Simulation summary

Formula & Case & Method & Remark & Result \\
\hline
non-crystalline Nb$_2$O$_5$ & reaction Nb-O + H2 → Nb-H + H-O of one molecule with one Nb-O bond, at one 1.89 Å bond picked as typical, with the attacked Nb bonded to 7 O, and the leaving O to 2 Nb at an angle of 139° to the bond, at the transition state & r2SCAN+rVV10 & a learned potential made the glass; other bonds change too; reducing the cations instead may be far more favourable; the attacked bond doesn't fully break & imaginary vibrational frequency with the remaining glass atoms frozen 968 cm-1; Nb–O distance (attacked atom to leaving atom) 2.10 angstrom; interatomic distance from the attacked Nb center to the attacking H of the reacting molecule 1.85 angstrom; distance between the attacking H of the molecule and the transferred H 0.99 angstrom; r(leaving O···transferred H) 1.20 angstrom \\
SiOₓ (amorphous, x = 1.75, cell formula Si$_{40}$O$_{70}$) & reaction Si-Si + HCl → Si-Cl + H-Si of one molecule with one Si-Si bond, at one 2.38 Å bond picked as typical, with the attacked Si bonded to 3 O and 1 Si, and the leaving Si to 3 O and 1 Si at angles of 107°, 108° and 118° to the bond, at the transition state & r2SCAN+rVV10 & the glass is a bond-switching model; other bonds change too & imaginary vibrational frequency with the remaining glass atoms frozen 853 cm-1; separation between the attacked Si and the departing Si 2.75 angstrom; Si–Cl distance (attacked atom to the molecule's Cl) 2.79 angstrom; separation of the migrating hydrogen from the molecule-derived chlorine 1.76 angstrom; r(leaving Si···transferred H) 1.87 angstrom \\
non-crystalline Si$_2$N$_2$O & reaction Si-N + CH3OH → Si-OCH3 + H-N of one molecule with one Si-N bond, at one 1.75 Å bond picked as typical, with the attacked Si bonded to 1 O and 3 N, and the leaving N to 3 Si at angles of 87° and 134° to the bond, at the transition state & r2SCAN+rVV10 & a learned potential made the glass; other bonds change too; the attacked bond doesn't fully break & imaginary vibrational frequency with the remaining glass atoms frozen 1466 cm-1; Si–N distance (attacked atom to leaving atom) 1.88 angstrom; Si–O distance (attacked atom to the molecule's O) 1.87 angstrom; separation of the migrating hydrogen from the molecule-derived oxygen 1.29 angstrom; r(leaving N···transferred H) 1.37 angstrom \\
a-Si:H with 10 at.% H (H$_{12}$Si$_{108}$ model) & reaction Si-Si + HBr → Si-Br + H-Si of one molecule with one Si-Si bond, at one 2.29 Å bond picked as typical, with the attacked Si bonded to 1 H and 3 Si, and the leaving Si to 4 Si at angles of 103°, 113° and 123° to the bond, at the transition state & r2SCAN+rVV10 & a learned potential made the glass; the attacked bond doesn't fully break & imaginary vibrational frequency with the remaining glass atoms frozen 374 cm-1; separation between the attacked Si and the departing Si 2.37 angstrom; Si–Br distance (attacked atom to the molecule's Br) 2.86 angstrom; separation of the migrating hydrogen from the molecule-derived bromine 1.70 angstrom; r(leaving Si···transferred H) 1.87 angstrom \\
silicon-rich amorphous SiN:H network in which H makes up 13% of the atoms (Si$_{52}$N$_{56}$H$_{16}$ cell) & reaction Si-H + HCl → Si-Cl + H2 of one molecule with one Si-H bond, at one 1.48 Å bond picked for a low transition state, with the attacked Si bonded to 1 H and 3 N, and the leaving H to 1 Si, at the transition state & r2SCAN+rVV10 & the glass is a bond-switching model & imaginary vibrational frequency with the remaining glass atoms frozen 288 cm-1; Si–H distance (attacked atom to leaving atom) 1.76 angstrom; Si–Cl distance (attacked atom to the molecule's Cl) 2.65 angstrom; separation of the migrating hydrogen from the molecule-derived chlorine 1.90 angstrom; separation between the leaving and transferred hydrogen atoms 0.83 angstrom \\
amorphous WO3 & reaction W-O + HF → W-F + H-O of one molecule with one W-O bond, at one 1.69 Å bond picked as typical, with the attacked W bonded to 6 O, and the leaving O to 1 W, at the transition state & r2SCAN+rVV10 & a learned potential made the glass; its cells are open ones, with large voids; the attacked bond doesn't fully break & imaginary vibrational frequency with the remaining glass atoms frozen 928 cm-1; W–O distance (attacked atom to leaving atom) 1.80 angstrom; W–F distance (attacked atom to the molecule's F) 2.20 angstrom; separation of the migrating hydrogen from the molecule-derived fluorine 1.16 angstrom; r(leaving O···transferred H) 1.23 angstrom \\
non-crystalline InGaZnO$_4$ & reaction Zn-O + H2 → Zn-H + H-O of one molecule with one Zn-O bond, at one 1.99 Å bond picked as typical, with the attacked Zn bonded to 4 O, and the leaving O to 3 Zn and 1 In at angles of 107°, 108° and 126° to the bond, at the transition state & r2SCAN+rVV10 & a learned potential made the glass; other bonds change too; reducing the cations instead may be far more favourable & imaginary vibrational frequency with the remaining glass atoms frozen 665 cm-1; Zn–O distance (attacked atom to leaving atom) 2.46 angstrom; interatomic distance from the attacked Zn center to the attacking H of the reacting molecule 1.94 angstrom; distance between the attacking H of the molecule and the transferred H 0.93 angstrom; r(leaving O···transferred H) 1.31 angstrom \\
non-crystalline Al$_3$O$_3$N & reaction Al-N + H2 → Al-H + H-N of one molecule with one Al-N bond, at one 1.97 Å bond picked as typical, with the attacked Al bonded to 3 O and 2 N, and the leaving N to 4 Al at angles of 88°, 98° and 124° to the bond, at the transition state & r2SCAN+rVV10 & a learned potential made the glass; other bonds change too & imaginary vibrational frequency with the remaining glass atoms frozen 845 cm-1; Al–N distance (attacked atom to leaving atom) 2.19 angstrom; interatomic distance from the attacked Al center to the attacking H of the reacting molecule 1.82 angstrom; distance between the attacking H of the molecule and the transferred H 1.20 angstrom; r(leaving N···transferred H) 1.20 angstrom \\
non-crystalline Y$_2$O$_3$ & reaction Y-O + NH3 → Y-NH2 + H-O of one molecule with one Y-O bond, at one 2.12 Å bond picked for a low transition state, with the attacked Y bonded to 5 O, and the leaving O to 4 Y at angles of 96°, 98° and 160° to the bond, at the transition state & r2SCAN+rVV10 & a learned potential made the glass; other bonds change too; the attacked bond doesn't fully break & imaginary vibrational frequency with the remaining glass atoms frozen 692 cm-1; Y–O distance (attacked atom to leaving atom) 2.36 angstrom; Y–N distance (attacked atom to the molecule's N) 2.61 angstrom; separation of the migrating hydrogen from the molecule-derived nitrogen 1.24 angstrom; r(leaving O···transferred H) 1.29 angstrom \\
non-crystalline SrTiO$_3$ & reaction Sr-O + H2 → Sr-H + H-O of one molecule with one Sr-O bond, at one 2.36 Å bond picked as typical, with the attacked Sr bonded to 8 O, and the leaving O to 1 Ti and 3 Sr at angles of 102°, 110° and 118° to the bond, at the transition state & r2SCAN+rVV10 & a learned potential made the glass; other bonds change too; reducing the cations instead may be far more favourable; the attacked bond doesn't fully break & imaginary vibrational frequency with the remaining glass atoms frozen 188 cm-1; Sr–O distance (attacked atom to leaving atom) 2.48 angstrom; interatomic distance from the attacked Sr center to the attacking H of the reacting molecule 2.57 angstrom; distance between the attacking H of the molecule and the transferred H 2.17 angstrom; r(leaving O···transferred H) 0.98 angstrom \\